Task: estimate the hybrid DFT (HSE06) result for ScCsSe₂ (P6₃/mmc).
Answer: calculated band gap 2.2 eV

Q: What does DFT (r2SCAN) give for TiZrScAgTe₆ (P312)?
A: The density is 5.83 g/cm³, the energy above competing phases is 38 meV/atom, the cohesive energy is 3.99 eV/atom and the states at Fermi level is 0.12 per eV per atom.

Task: estimate the DFT (r2SCAN) result for CF-type calcium monoaluminate.
Answer: hole self-trapping energy 0.73 eV and depth of the self-trapped hole's level 2.06 eV

Task: estimate the r²SCAN+rVV10 result for the (113) surface of W3TeS5 (Cmc21).
Answer: surface energy 1.2 J/m²

Q: What does DFT (r2SCAN) give for Au₃La₆Cs₂Te₁₂ (Cmcm)?
A: The bulk modulus is 28 GPa.

Q: What does DFT (r2SCAN) give for double perovskite DyBa₂SbO₆?
A: The density is 7.25 g/cm³ and the energy above competing phases is -111 meV/atom.
In the lab, it shows a density of 7.259 g/cm³ (cubic).

Q: What does DFT (r2SCAN) give for K2Hf4Zr2C3O6 (C2/m)?
A: The volume is 14 Å³ per atom.

Task: estimate the r²SCAN+rVV10 result for Sc₅GeTa₁₈S₃₆ (P312).
Answer: density 6.99 g/cm³, energy above competing phases 7 meV/atom, cohesive energy 6.25 eV/atom and states at Fermi level 0.07 per eV per atom

Q: What does r²SCAN+rVV10 give for PdZn₁₁Te₈Se₄ (P1)?
A: The density is 5.77 g/cm³, the energy above competing phases is 80 meV/atom and the cohesive energy is 2.78 eV/atom.

Q: What does the study of a defect (r²SCAN, against HSE06's band edges) give for Li on the Zn site (Li_{Zn}) in zinc monouranate (P2/c)?
A: The defect's formation energy in mid-gap, under the growth that favours it is 0.70 eV.

Q: What does r²SCAN+U+rVV10 give for GeMoO₆P (P2₁/c)?
A: The density is 4.38 g/cm³ and the energy above competing phases is 79 meV/atom.

Task: estimate the r²SCAN+rVV10 result for TaSbO5 (Cc).
Answer: net moment 0.0 μB per atom

Task: estimate the r²SCAN+rVV10 result for ZrIn₂CdS₆ (I4₁/amd).
Answer: energy of formation -1.1 eV per atom

Q: What does r²SCAN+rVV10 give for Be2SnSiP4 (I-4)?
A: The volume is 18 Å³ per atom.

Task: estimate the r²SCAN+rVV10, against HSE06's band edges result for the H interstitial (Hᵢ) in BeCu₂GeSe₄ (I-4).
Answer: formation energy of interstitial H⁺ at the valence-band top 1.25 eV

Task: estimate the hybrid DFT (HSE06) result for trigermanium tetranitride (I-43d).
Answer: calculated band gap 3.4 eV

Task: estimate the DFT (r2SCAN) result for a (10-11)-oriented surface of NiCu₃Te₈ (R-3) (slab: large).
Answer: adsorption energy of H by r2SCAN 0.27 eV, adsorption energy of CO by r2SCAN -0.73 eV and adsorption energy of H less that of CO by r2SCAN 1.01 eV

Q: What does r²SCAN+rVV10 give for Nb₂O₁₁S₂ (R32)?
A: The volume is 13 Å³ per atom.

Task: estimate the r²SCAN+rVV10 result for Be₂ZnMgTe₄ (I-4).
Answer: shear modulus 27 GPa and Young's modulus 69 GPa

Task: estimate the hybrid DFT (HSE06) result for Ti₂SrBa₂O₇ (I4/mmm).
Answer: calculated least direct gap 3.61 eV

Task: estimate the DFT (r2SCAN) result for MoSeCl (F-43m).
Answer: density 5.56 g/cm³, energy above competing phases 57 meV/atom and cohesive energy 4.06 eV/atom

Task: estimate the DFT-PBEsol result for Al₇Rh₅Sc (Imm2).
Answer: volume 15 Å³ per atom

Q: What does r²SCAN+U give for PtNiO₃ (P2₁/c)?
A: The volume is 10 Å³ per atom.

Task: estimate the hybrid DFT (HSE06) result for Sn(SO4)2 (Pc).
Answer: volume 14 Å³ per atom

Q: What does DFT-PBEsol give for Al₂Sc₃ (P4₂/mnm)?
A: The energy of formation is -0.3 eV per atom.

Q: What does r²SCAN+U (on a learned potential's structures, which DFT didn't relax again where its forces were small, with any size correction from that potential's own relaxations) give for Bi3Fe5O12 (Ia-3d) (ion: O, by: vacancy, directions: 3) (remark: here with no correction for the supercell's size)?
A: The migration barrier for O by vacancies in all three directions is 0.60 eV.

Task: estimate the DFT-PBEsol result for Sn₈CuSrBa₆O₂₄ (Amm2).
Answer: volume 14 Å³ per atom

Q: What does DFT (r2SCAN) give for Rh₆AlAg₂₄GdF₄₈ (P1)?
A: The bulk modulus is 63 GPa.

Task: estimate the DFT (r2SCAN) result for a (10-1)-oriented surface of Al₂CrC₂ (C2).
Answer: surface energy 1.9 J/m²

Task: estimate the r²SCAN, initial state alone result for Y2Co3Si6 (P-3m1) (element: Si).
Answer: mean initial-state estimate of the Si 2p3/2 binding energy 99.29 eV and range of the initial-state estimates of Si 2p3/2 over the sites 0.88 eV

Task: estimate the hybrid DFT (HSE06) result for Mg₈Th₆Na₂RbP₈N₆H (R3m).
Answer: calculated least direct gap 0.93 eV

Q: What does r²SCAN+rVV10 give for SrSiF (R-3m)?
A: The calculated band gap is 0.5 eV.